Simulation summary

Hf2V2WO12 (space group Pbcn) | HSE | calculated lowest direct bandgap: 4.73 eV